{"formula": "SrPbSn2O6", "sg": "#38", "xc": "PBE0", "calculated E_gap [eV]": 3.21}